Relaxed structures from a DFT study of a Ge vacancy near the interface of HfO2/SiO2 on Si0.75Ge0.25(001) strained to Si

They can include metastable forms and reference structures, such as a clean host or a free molecule. Learned potentials proposed many of the starting structures, and made any amorphous part.

A periodic cell (Ge21H4Hf33O130Si100, charge -1, net moment 1 μB), relaxed in r2SCAN:
288
Lattice="10.8885 0 0 0 10.8885 0 1.0626 -0.3853 38.1647" pbc="T T T"
O 2.837 2.829 0.096
O 8.241 8.19 0.15
Si 9.449 9.284 0.241
Si 4.033 3.93 0.273
Si 1.97 7.095 0.337
Si 4.038 9.421 0.305
Si 1.571 1.85 0.401
Si 7.5 1.842 0.514
Si 9.142 3.612 0.531
Si 7.157 7.017 0.458
Si 0.217 8.156 1.548
Ge 2.79 0.097 1.553
Si 8.514 0.088 1.65
Si 5.664 2.813 1.624
Si 3.038 5.571 1.718
Ge 5.515 8.204 1.705
Ge 8.288 5.424 1.77
Ge 0.074 2.898 1.881
Si 4.259 1.424 2.94
Si 9.797 6.798 3.02
Si 1.533 9.534 3.001
Ge 6.995 9.66 2.963
Si 9.76 1.334 3.184
Si 6.883 4.125 3.157
Ge 1.518 4.409 3.203
Si 4.213 6.893 3.245
Ge 8.368 8.19 4.33
Si 5.586 0.064 4.367
Si 8.325 2.726 4.429
Ge 2.903 2.781 4.383
Si 0.247 -0.036 4.451
Si 5.605 5.506 4.526
Si 2.696 8.187 4.598
Si 0.164 5.766 4.75
Si 7.007 1.32 5.73
Si 9.897 9.349 5.727
Si 4.27 9.542 5.73
Si 1.592 1.35 5.798
Si 4.221 4.144 5.804
Si 9.718 4.091 5.77
Si 7.046 6.822 5.816
Si 0.567 7.636 6.529
Si 2.968 0.001 7.147
Si 0.207 2.712 7.134
Ge 5.617 2.686 7.131
Si 5.65 8.181 7.133
Ge 8.446 10.772 7.087
Si 8.41 5.442 7.163
Ge 2.807 5.55 7.15
Ge 1.54 9.306 8.254
Si 9.915 6.787 8.357
Si 9.77 1.297 8.477
Si 1.561 4.058 8.527
Ge 7.014 4.073 8.518
Si 4.331 6.778 8.512
Si 7.051 9.476 8.519
Si 4.307 1.318 8.559
Si 11.092 10.725 9.748
Si 8.479 8.1 9.8
Si 5.728 -0.026 9.889
Ge 8.387 2.634 9.903
Si 2.972 2.734 9.873
Si 5.653 5.415 9.91
Si 11.103 5.413 9.88
Ge 2.962 8.145 9.879
Si 1.576 1.266 11.026
Si 9.731 4.059 11.225
Si 7.066 6.773 11.192
Si 4.393 9.505 11.226
Si 4.328 4.065 11.322
Si 1.588 6.754 11.264
Si 9.738 9.472 11.263
Si 7.027 1.29 11.355
Ge 2.989 0.045 12.464
Ge 11.083 2.561 12.451
Ge 8.364 5.412 12.647
Si 11.124 8.121 12.627
Si 8.377 -0.092 12.726
Si 5.685 2.681 12.721
Si 2.993 5.483 12.66
Ge 5.729 8.123 12.663
Ge 1.58 3.988 13.808
Si 1.668 9.536 13.834
Si 4.31 1.282 14.035
Si 9.791 1.257 14.011
Si 9.775 6.789 14.036
Si 7.006 4.05 14.123
Si 4.272 6.859 14.132
Ge 7.067 9.457 14.278
Si 2.659 2.449 15.189
Si 10.942 5.131 15.171
Si 0.57 0.123 15.253
Si 8.73 2.906 15.278
Si 3.288 8.722 15.311
Si 5.091 10.361 15.34
Si 5.868 5.711 15.41
Si 8.282 7.779 15.583
O 1.593 1.319 15.714
O 9.839 4.034 15.769
O 7.094 6.696 15.868
H 0.833 5.719 16.284
O 3.066 3.257 16.547
O 8.198 2.147 16.637
O 11.211 10.202 16.673
H 5.34 -0.106 16.751
O 5.143 5.369 16.841
O 2.514 8.623 16.802
O 8.919 8.034 17.094
Si 1.302 9.327 17.643
O 6.499 3.513 18.035
Si 7.884 2.678 18.128
Si 2.608 3.339 18.09
O 10.055 5.877 18.148
O 1.089 3.942 18.233
Si 5.334 4.614 18.244
Si 9.811 7.469 18.33
O 11.247 8.213 18.352
O 9.245 3.432 18.637
O 2.686 1.868 18.735
O 3.848 4.173 18.761
Si 10.519 4.455 18.788
O 1.964 10.23 18.824
O 7.481 1.47 19.108
O 5.953 5.535 19.434
Si 2.061 0.722 19.666
O 9.04 7.72 19.775
O 0.557 1.239 20.041
O 6.659 10.063 20.147
Si 7.528 0.538 20.41
O 10.726 4.699 20.369
O 9.117 0.234 20.635
O 2.913 0.552 21.03
Si 6.38 5.165 20.952
Si 10.392 1.013 21.219
O 7.825 4.516 21.247
Si 9.204 7.971 21.37
Hf 5.993 8.783 21.466
O 5.275 4.141 21.597
O 6.368 6.639 21.657
O 7.054 1.216 21.794
O 3.247 5.748 21.831
O 10.359 8.941 21.765
Hf 9.719 4.449 21.976
O 4.14 8.222 22.045
O 10.034 2.4 22.061
O 9.325 6.562 22.231
O 7.854 8.542 22.193
O 2.841 3.133 22.327
O 1.543 7.684 22.324
Si 3.882 4.353 22.355
O 11.057 0.271 22.503
Si 3.009 7.175 22.537
O 5.401 10.258 22.737
Hf 3.13 1.025 22.936
O 11.283 4.8 23.31
Hf 0.689 9.225 23.295
Hf 7.576 6.618 23.478
O 2.584 9.946 23.455
Hf 6.569 0.846 23.685
O 4.887 1.94 23.737
O 1.586 1.809 23.903
O 3.834 4.586 24.014
O 6.461 4.998 23.987
Hf 10.43 1.534 24.12
O 8.852 4.854 24.113
O 8.402 1.972 24.166
O 3.343 7.198 24.213
O 5.876 7.604 24.194
Hf 1.837 3.822 24.343
Hf 4.437 9.187 24.291
O 11.451 7.823 24.831
Hf 10.417 6.026 24.895
O 8.712 7.44 24.943
O 10.628 10.6 24.905
O 6.209 10.147 25.057
O 3.704 0.331 25.23
Hf 7.495 3.599 25.18
Hf 5.032 5.917 25.151
O 10.99 3.061 25.428
O 1.368 5.475 25.63
O 6.569 1.671 25.701
Hf 4.528 2.19 25.88
O 2.706 3.007 26.071
O 5.577 4.006 26.099
Hf 2.146 7.311 26.181
O 3.704 8.767 26.193
O 6.681 6.278 26.494
O 3.748 6.017 26.674
O 8.592 9.766 26.686
O 9.778 5.998 26.771
Hf 6.811 -0.239 26.921
Hf 8.289 7.583 26.944
O 1.446 0.772 27.025
O 1.273 9.119 27.039
Hf 10.512 10.418 26.964
O 7.982 3.759 27.073
Hf 3.011 10.469 27.075
O 9.911 1.449 27.213
Hf 0.928 2.712 27.333
O 4.678 0.896 27.52
O 6.473 8.834 27.732
Hf 6.497 4.919 28.062
O 1.933 6.903 28.238
O 9.966 7.949 28.181
O 7.248 1.14 28.359
O 10.377 3.917 28.368
O 2.227 3.792 28.491
Hf 8.862 2.498 28.553
O 4.892 3.681 28.633
Hf 3.371 5.47 28.667
O 8.015 6.177 28.71
Hf 9.947 5.86 28.922
O 5.211 6.401 29.016
O 2.766 9.723 29.041
O 10.609 10.335 29.048
Hf 0.826 8.516 29.152
Hf 5.579 1.883 29.387
O 0.91 1.871 29.523
O 7.286 3.477 29.575
Hf 5.737 8.345 29.564
O 5.389 10.508 29.848
O 3.705 1.519 30.069
O 11.056 6.946 30.281
O 9.266 1.888 30.443
Hf 2.336 2.982 30.381
O 2.886 5.122 30.55
O 7.353 8.209 30.538
Hf 3.581 10.376 30.707
Hf 10.884 0.496 30.765
O 9.524 4.682 30.9
O 4.383 8.489 31.068
O 0.913 9.372 31.06
O 5.827 2.526 31.415
Hf 7.91 3.262 31.572
O 1.923 0.872 31.792
O 1.032 3.703 31.826
Si 10.555 4.521 32.128
Si 7.691 8.413 32.107
O 3.481 3.396 32.245
O 7.054 4.945 32.246
Hf 11.148 7.886 32.329
O 2.374 7.228 32.435
O 9.155 7.855 32.357
O 9.859 0.103 32.451
O 7.445 9.962 32.473
Hf 2.496 5.199 32.642
Si 4.812 2.62 32.7
O 7.786 1.715 32.783
O 11.216 5.83 32.792
O 6.484 7.603 32.93
O 3.188 9.855 32.885
Si 8.383 0.257 33.096
O 4.241 1.133 33.057
O 4.703 5.96 33.108
Si 2.727 0.495 33.186
O 9.723 3.612 33.222
Hf 4.031 7.966 33.152
Si 6.353 5.95 33.269
O 5.415 3.343 34.029
O 11.163 8.733 34.111
O 1.914 0.801 34.512
O 2.428 5.201 34.595
O 8.218 0.081 34.714
O 7.152 5.85 34.683
Si 9.949 3.455 34.894
O 3.388 7.61 34.992
O 11.481 2.911 35.208
O 8.757 2.518 35.405
O 9.6 4.93 35.435
O 9.225 7.478 35.407
O 3.462 2.573 35.5
Si 10.726 8.14 35.548
Si 1.929 1.999 35.63
Si 5.088 2.836 35.573
Si 2.415 6.446 35.634
Si 7.775 1.258 35.736
O 6.166 1.598 35.69
Si 8.451 6.075 35.655
O 11.787 6.964 35.87
O 5.42 3.84 36.811
O 10.797 9.2 36.797
O 1.811 1.363 37.11
O 2.819 5.881 37.099
O 7.838 6.004 37.15
O 8.119 0.799 37.229
H 5.778 9.573 37.257
H 10.703 3.649 37.37
O 3.983 7.94 37.981

A periodic cell (Ge21H4Hf33O130Si100), relaxed in r2SCAN:
288
Lattice="10.8885 0 0 0 10.8885 0 1.0626 -0.3853 38.1647" pbc="T T T"
O 2.895 2.809 0.103
O 8.36 8.184 0.15
Si 4.094 3.912 0.242
Si 9.53 9.316 0.217
Si 2.07 7.111 0.317
Si 4.156 9.438 0.337
Si 1.631 1.82 0.371
Si 7.257 7.031 0.439
Si 7.553 1.848 0.512
Si 9.201 3.626 0.528
Si 0.304 8.188 1.518
Ge 2.861 0.1 1.558
Si 5.726 2.824 1.625
Si 8.578 0.1 1.658
Si 3.122 5.557 1.67
Ge 5.677 8.237 1.718
Ge 0.128 2.855 1.84
Ge 8.36 5.445 1.781
Si 4.335 1.42 2.936
Si 9.878 6.848 3.006
Si 1.565 9.568 2.994
Ge 1.613 4.33 3.089
Si 4.386 6.843 3.146
Ge 7.139 9.667 3.055
Si 9.808 1.353 3.201
Si 6.957 4.138 3.157
Si 5.65 0.085 4.383
Ge 2.969 2.769 4.37
Si 2.96 8.245 4.397
Si 0.308 0.011 4.49
Si 8.389 2.771 4.462
Ge 8.551 8.213 4.48
Si 5.702 5.511 4.552
Si 0.262 5.659 4.572
Si 1.661 1.379 5.816
Si 6.996 1.409 5.75
Si 4.292 4.125 5.783
Si 9.778 4.159 5.814
Si 4.303 9.616 5.771
Si 7.104 6.864 5.857
Si 1.61 7.08 5.936
Si 9.947 9.578 5.942
Ge 8.35 0.003 7.142
Si 0.229 2.724 7.149
Si 5.658 8.215 7.147
Ge 5.588 2.694 7.177
Ge 2.896 5.478 7.165
Si 8.509 5.567 7.224
Si 2.778 10.729 7.192
Ge 0.72 8.768 7.763
Si 4.187 1.26 8.505
Si 9.736 1.346 8.501
Ge 7.018 4.145 8.496
Si 4.304 6.816 8.503
Si 1.525 4.094 8.555
Si 9.881 6.964 8.588
Si 7.004 9.516 8.566
Si 10.974 10.637 9.733
Ge 2.768 8.112 9.813
Si 5.618 -0.013 9.889
Si 2.902 2.705 9.856
Ge 8.312 2.661 9.946
Si 5.595 5.429 9.94
Si 11.037 5.418 9.941
Si 8.332 8.121 9.937
Si 1.496 1.207 10.976
Si 4.245 9.491 11.164
Si 4.258 4.042 11.313
Si 9.663 4.058 11.264
Si 1.506 6.747 11.313
Si 6.947 6.772 11.271
Si 9.637 9.491 11.333
Si 6.937 1.287 11.361
Ge 11.002 2.506 12.444
Ge 2.898 0.035 12.464
Si 5.612 2.679 12.74
Ge 8.291 5.415 12.696
Si 2.938 5.463 12.674
Ge 5.577 8.117 12.68
Si 11.043 8.127 12.666
Si 8.272 -0.077 12.771
Ge 1.504 3.955 13.783
Si 1.595 9.537 13.856
Si 9.715 1.245 14.033
Si 4.23 1.266 14.032
Si 9.711 6.788 14.069
Si 6.932 4.038 14.151
Si 4.177 6.847 14.166
Ge 6.958 9.449 14.289
Si 2.588 2.446 15.196
Si 10.887 5.113 15.17
Si 0.498 0.121 15.282
Si 8.669 2.898 15.302
Si 3.205 8.715 15.338
Si 5.796 5.706 15.434
Si 5.002 10.362 15.365
Si 8.21 7.775 15.606
O 1.511 1.33 15.721
O 9.778 4.029 15.768
O 7.03 6.685 15.871
H 0.82 5.678 16.264
O 3.011 3.266 16.534
O 8.156 2.127 16.652
O 11.147 10.203 16.696
H 5.246 -0.083 16.769
O 2.434 8.612 16.817
O 5.069 5.382 16.86
O 8.85 8.033 17.107
Si 1.236 9.327 17.673
O 6.464 3.531 17.997
Si 7.838 2.683 18.141
Si 2.565 3.333 18.089
O 10.012 5.873 18.127
O 1.046 3.937 18.224
Si 5.291 4.614 18.257
Si 9.749 7.46 18.343
O 11.179 8.213 18.367
O 9.205 3.434 18.631
O 2.651 1.851 18.706
O 3.807 4.157 18.764
Si 10.48 4.457 18.789
O 1.916 10.227 18.836
O 7.41 1.494 19.126
O 5.921 5.529 19.439
Si 2.036 0.725 19.672
O 8.982 7.701 19.782
O 11.431 1.258 20.048
O 6.641 10.061 20.145
Si 7.505 0.538 20.413
O 10.696 4.713 20.361
O 9.102 0.249 20.592
O 2.903 0.556 21.023
Si 6.369 5.168 20.956
Si 10.365 1.02 21.214
O 7.815 4.516 21.233
Si 9.184 7.971 21.374
Hf 5.982 8.787 21.476
O 5.27 4.139 21.599
O 6.366 6.644 21.654
O 10.356 8.935 21.73
O 7.055 1.204 21.806
O 3.241 5.745 21.827
Hf 9.703 4.451 21.981
O 4.129 8.221 22.038
O 10.013 2.405 22.057
O 9.311 6.565 22.236
O 7.845 8.553 22.205
O 2.838 3.13 22.326
O 1.534 7.68 22.316
Si 3.876 4.352 22.356
O 11.012 0.264 22.498
Si 3 7.173 22.533
O 5.377 10.267 22.739
Hf 3.131 1.022 22.935
O 11.276 4.799 23.302
Hf 0.675 9.221 23.28
O 2.566 9.946 23.446
Hf 7.567 6.624 23.485
Hf 6.563 0.841 23.696
O 4.885 1.945 23.741
O 1.576 1.8 23.887
O 3.826 4.587 24.014
O 6.455 5 23.983
Hf 10.421 1.53 24.12
O 8.845 4.854 24.11
O 8.395 1.972 24.168
O 3.333 7.198 24.208
O 5.866 7.607 24.191
Hf 1.829 3.816 24.334
Hf 4.422 9.187 24.29
O 11.445 7.822 24.821
Hf 10.415 6.024 24.89
O 8.711 7.442 24.942
O 10.627 10.597 24.902
Hf 5.026 5.916 25.148
O 6.205 10.14 25.057
O 3.701 0.325 25.22
Hf 7.489 3.599 25.176
O 10.99 3.06 25.422
O 1.365 5.473 25.622
O 6.566 1.667 25.704
Hf 4.526 2.191 25.877
O 2.702 3.003 26.062
O 5.573 4.005 26.097
Hf 2.14 7.309 26.173
O 3.701 8.762 26.191
O 6.684 6.273 26.488
O 3.744 6.017 26.672
O 8.592 9.768 26.683
O 9.78 5.996 26.768
Hf 6.809 -0.244 26.92
Hf 8.289 7.583 26.941
O 1.447 0.771 27.023
O 1.271 9.117 27.032
Hf 10.512 10.416 26.958
O 7.984 3.756 27.068
Hf 3.011 10.467 27.067
O 9.917 1.449 27.206
Hf 0.932 2.712 27.326
O 4.678 0.892 27.515
O 6.484 8.821 27.725
Hf 6.501 4.918 28.059
O 1.927 6.897 28.232
O 9.967 7.948 28.178
O 7.254 1.137 28.354
O 10.382 3.916 28.365
Hf 8.867 2.497 28.544
O 2.236 3.791 28.487
O 4.899 3.676 28.633
Hf 3.372 5.474 28.661
O 8.019 6.175 28.71
Hf 9.952 5.86 28.913
O 5.217 6.397 29.013
O 2.77 9.715 29.03
O 10.614 10.334 29.045
Hf 0.83 8.515 29.143
Hf 5.59 1.881 29.376
O 0.924 1.871 29.522
O 7.296 3.477 29.572
Hf 5.762 8.336 29.56
O 5.398 10.492 29.83
O 3.722 1.51 30.071
O 11.059 6.948 30.281
O 9.273 1.883 30.438
Hf 2.355 2.979 30.373
O 2.896 5.122 30.549
O 7.38 8.219 30.54
Hf 3.59 10.365 30.69
Hf 10.898 0.496 30.755
O 9.542 4.672 30.906
O 4.401 8.479 31.06
O 0.934 9.37 31.052
O 5.853 2.51 31.409
Hf 7.929 3.255 31.563
O 1.944 0.867 31.786
O 1.058 3.696 31.829
Si 10.58 4.514 32.126
Si 7.715 8.42 32.108
O 3.51 3.396 32.24
O 7.083 4.939 32.255
Hf 11.171 7.88 32.311
O 2.4 7.221 32.432
O 9.179 7.862 32.37
O 9.885 0.104 32.45
O 7.466 9.967 32.487
Hf 2.518 5.195 32.635
Si 4.837 2.612 32.689
O 7.814 1.721 32.801
O 11.24 5.826 32.789
O 6.508 7.604 32.927
O 3.215 9.851 32.874
Si 8.413 0.261 33.097
O 4.263 1.133 33.066
O 4.734 5.957 33.119
Hf 4.062 7.964 33.131
Si 2.751 0.489 33.173
O 9.762 3.605 33.232
Si 6.385 5.952 33.269
O 5.451 3.331 34.019
O 11.212 8.731 34.101
O 1.942 0.797 34.503
O 2.45 5.212 34.599
O 8.27 0.084 34.722
O 7.197 5.861 34.685
Si 9.99 3.458 34.893
O 3.423 7.632 34.988
O 11.519 2.908 35.228
O 8.8 2.528 35.431
O 9.648 4.935 35.44
O 9.273 7.492 35.417
O 3.501 2.567 35.508
Si 10.775 8.155 35.537
Si 1.968 1.99 35.616
Si 5.129 2.821 35.553
Si 8.502 6.084 35.642
Si 2.454 6.466 35.619
Si 7.822 1.26 35.736
O 6.209 1.589 35.696
O 11.833 6.987 35.902
O 5.47 3.827 36.795
O 10.849 9.238 36.779
O 1.868 1.333 37.096
O 2.888 5.914 37.088
O 8.162 0.803 37.239
O 7.901 6.019 37.152
H 5.892 9.618 37.303
H 10.765 3.683 37.376
O 4.137 7.928 38.009

A periodic cell (Ge21H4Hf33O130Si100), relaxed in r2SCAN:
288
Lattice="10.8885 0 0 0 10.8885 0 1.0626 -0.3853 38.1647" pbc="T T T"
O 2.892 2.754 0.129
O 8.337 8.165 0.156
Si 9.514 9.286 0.232
Si 4.056 3.895 0.268
Si 2.001 7.067 0.326
Si 4.039 9.425 0.285
Si 1.589 1.826 0.418
Si 7.234 7.009 0.434
Si 7.542 1.84 0.499
Si 9.188 3.615 0.53
Ge 2.79 0.051 1.6
Si 8.56 0.09 1.64
Si 5.701 2.8 1.615
Si 0.265 8.138 1.565
Ge 5.583 8.22 1.62
Si 3.066 5.543 1.707
Ge 8.342 5.422 1.785
Ge 0.105 2.911 1.906
Si 4.275 1.416 2.92
Ge 7.01 9.671 2.928
Si 6.947 4.092 3.138
Si 9.836 6.814 3.051
Si 4.348 6.861 3.139
Si 1.571 9.443 3.072
Si 9.814 1.309 3.188
Ge 1.537 4.44 3.238
Ge 8.35 8.195 4.316
Si 5.603 0.073 4.35
Si 8.37 2.713 4.427
Ge 2.912 2.766 4.367
Si 5.674 5.479 4.483
Si 0.275 10.813 4.475
Si 2.91 8.07 4.553
Si 0.186 5.817 4.849
Si 6.994 1.354 5.713
Si 4.263 4.132 5.738
Si 9.777 9.431 5.739
Si 4.306 9.541 5.723
Si 1.59 1.355 5.794
Si 9.713 4.11 5.786
Si 7.042 6.827 5.81
Si 11.075 7.74 6.786
Ge 2.882 5.601 7.003
Si 2.941 -0.029 7.119
Ge 8.381 -0.048 7.111
Si 0.203 2.728 7.128
Ge 5.587 2.685 7.127
Si 5.669 8.203 7.135
Si 8.352 5.419 7.171
Ge 1.495 9.311 8.268
Si 1.545 4.154 8.439
Si 4.251 1.321 8.541
Si 9.748 1.335 8.479
Ge 6.961 4.065 8.53
Si 4.315 6.813 8.476
Si 9.735 6.764 8.49
Si 7.014 9.519 8.537
Si 2.931 2.79 9.822
Si 11.045 10.746 9.751
Si 5.675 0.004 9.895
Ge 8.356 2.65 9.915
Si 5.602 5.428 9.902
Si 11.082 5.424 9.886
Ge 2.928 8.143 9.87
Si 8.377 8.146 9.875
Si 1.534 1.315 10.994
Si 9.695 4.08 11.231
Si 6.982 6.791 11.222
Si 4.341 9.527 11.22
Si 4.281 4.083 11.313
Si 1.552 6.772 11.269
Si 9.7 9.501 11.284
Si 6.986 1.31 11.358
Ge 2.942 0.086 12.443
Ge 11.043 2.578 12.454
Si 11.09 8.144 12.63
Si 8.332 -0.068 12.74
Si 5.645 2.705 12.716
Ge 8.321 5.434 12.65
Si 2.952 5.498 12.663
Ge 5.662 8.148 12.684
Ge 1.541 4.003 13.81
Si 1.631 9.569 13.821
Si 4.269 1.302 14.023
Si 9.753 1.278 14.014
Si 9.738 6.812 14.033
Si 6.965 4.067 14.124
Si 4.221 6.873 14.145
Ge 7.025 9.476 14.288
Si 2.625 2.468 15.194
Si 10.904 5.152 15.17
Si 0.531 0.142 15.257
Si 8.69 2.923 15.284
Si 3.245 8.747 15.306
Si 5.049 10.387 15.337
Si 5.827 5.726 15.418
Si 8.25 7.796 15.592
O 1.557 1.337 15.703
O 9.796 4.058 15.754
O 7.059 6.713 15.845
H 0.801 5.744 16.275
O 3.043 3.273 16.542
O 8.167 2.155 16.632
H 5.289 -0.064 16.743
O 11.171 10.217 16.667
O 5.117 5.384 16.848
O 2.467 8.643 16.782
O 8.888 8.039 17.094
Si 1.265 9.346 17.645
O 6.471 3.516 18.017
Si 7.858 2.684 18.132
Si 2.584 3.351 18.092
O 10.032 5.885 18.139
O 1.063 3.953 18.213
Si 5.314 4.621 18.252
Si 9.783 7.474 18.337
O 11.215 8.226 18.342
O 9.223 3.441 18.617
O 2.666 1.877 18.724
O 3.824 4.186 18.758
Si 10.497 4.463 18.788
O 1.941 10.248 18.808
O 7.458 1.476 19.106
O 5.946 5.537 19.434
Si 2.048 0.733 19.667
O 9.015 7.724 19.775
O 11.435 1.249 20.041
O 6.651 10.063 20.143
Si 7.519 0.538 20.41
O 10.713 4.701 20.363
O 9.111 0.239 20.616
O 2.909 0.553 21.02
Si 6.382 5.167 20.953
Si 10.38 1.014 21.218
O 7.827 4.512 21.232
Si 9.198 7.975 21.373
Hf 5.991 8.786 21.473
O 5.278 4.141 21.593
O 6.376 6.642 21.654
O 10.366 8.937 21.746
O 7.053 1.213 21.795
O 3.248 5.744 21.828
Hf 9.715 4.449 21.982
O 4.14 8.219 22.039
O 10.027 2.402 22.059
O 9.319 6.563 22.226
O 7.855 8.551 22.2
O 2.848 3.128 22.322
O 1.544 7.681 22.32
Si 3.885 4.351 22.354
O 11.039 0.266 22.5
Si 3.01 7.172 22.535
O 5.39 10.263 22.738
Hf 3.137 1.021 22.933
O 11.286 4.797 23.305
Hf 0.688 9.22 23.288
O 2.581 9.945 23.449
Hf 7.577 6.621 23.484
Hf 6.571 0.842 23.689
O 4.889 1.939 23.741
O 1.588 1.801 23.893
O 3.836 4.585 24.012
O 6.465 4.997 23.985
Hf 10.432 1.528 24.121
O 8.855 4.851 24.108
O 8.403 1.969 24.166
O 3.344 7.196 24.21
O 5.877 7.604 24.193
Hf 1.841 3.816 24.337
Hf 4.434 9.186 24.293
O 11.454 7.819 24.827
Hf 10.423 6.02 24.894
O 8.719 7.436 24.944
O 10.636 10.596 24.905
Hf 5.035 5.913 25.149
O 6.216 10.14 25.054
O 3.711 0.321 25.229
Hf 7.498 3.595 25.179
O 10.996 3.057 25.425
O 1.373 5.469 25.626
O 6.573 1.665 25.702
Hf 4.533 2.185 25.881
O 2.71 3.001 26.065
O 5.58 4.001 26.098
Hf 2.15 7.305 26.177
O 3.71 8.759 26.195
O 6.69 6.268 26.492
O 3.752 6.012 26.673
O 8.601 9.759 26.685
O 9.785 5.988 26.77
Hf 6.82 -0.249 26.919
Hf 8.296 7.575 26.945
O 1.455 0.766 27.027
O 1.279 9.111 27.038
Hf 10.52 10.411 26.962
O 7.988 3.749 27.072
Hf 3.02 10.462 27.076
O 9.922 1.443 27.211
Hf 0.936 2.706 27.328
O 4.684 0.888 27.522
O 6.487 8.821 27.731
Hf 6.504 4.91 28.062
O 1.935 6.891 28.235
O 9.973 7.938 28.183
O 7.257 1.128 28.358
O 10.385 3.907 28.369
Hf 8.87 2.489 28.549
O 2.237 3.784 28.49
O 4.901 3.667 28.634
Hf 3.377 5.466 28.663
O 8.023 6.165 28.712
Hf 9.956 5.852 28.918
O 5.22 6.391 29.015
O 2.776 9.707 29.039
O 10.62 10.326 29.049
Hf 0.835 8.507 29.148
Hf 5.59 1.87 29.383
O 0.927 1.861 29.53
O 7.295 3.465 29.576
Hf 5.756 8.333 29.564
O 5.397 10.488 29.845
O 3.72 1.501 30.079
O 11.064 6.939 30.285
O 9.275 1.875 30.442
Hf 2.357 2.972 30.376
O 7.373 8.202 30.542
O 2.901 5.116 30.551
Hf 3.589 10.357 30.705
Hf 10.899 0.487 30.762
O 9.538 4.667 30.904
O 4.4 8.472 31.072
O 0.937 9.362 31.058
O 5.846 2.504 31.42
Hf 7.926 3.245 31.566
O 1.938 0.856 31.806
O 1.055 3.692 31.824
Si 10.576 4.507 32.124
Si 7.711 8.407 32.109
O 3.504 3.386 32.243
O 7.08 4.928 32.258
Hf 11.168 7.872 32.318
O 2.395 7.214 32.441
O 9.176 7.853 32.37
O 9.88 0.092 32.453
O 7.461 9.955 32.482
Hf 2.513 5.186 32.634
Si 4.829 2.605 32.7
O 7.807 1.709 32.8
O 11.234 5.817 32.792
O 6.507 7.593 32.934
O 3.214 9.84 32.893
Si 8.405 0.249 33.095
O 4.254 1.127 33.082
O 4.731 5.946 33.118
Hf 4.056 7.952 33.145
Si 2.745 0.477 33.194
O 9.758 3.588 33.224
Si 6.38 5.941 33.272
O 5.429 3.328 34.036
O 11.205 8.72 34.11
O 1.941 0.772 34.533
O 2.445 5.181 34.596
O 8.252 0.074 34.719
O 7.191 5.847 34.687
Si 9.982 3.44 34.886
O 3.422 7.592 35
O 11.504 2.884 35.23
O 8.783 2.521 35.423
O 9.652 4.922 35.425
O 9.267 7.477 35.423
O 3.483 2.548 35.532
Si 10.772 8.134 35.544
Si 1.951 1.972 35.641
Si 5.108 2.814 35.57
Si 8.502 6.063 35.639
Si 2.445 6.428 35.625
Si 7.806 1.253 35.731
O 6.196 1.588 35.706
O 11.824 6.958 35.893
O 5.43 3.818 36.82
O 10.856 9.202 36.797
O 1.829 1.348 37.136
O 2.846 5.856 37.097
O 7.91 5.974 37.149
O 8.156 0.789 37.229
H 5.734 9.624 37.237
H 10.776 3.66 37.384
O 3.998 7.927 37.983
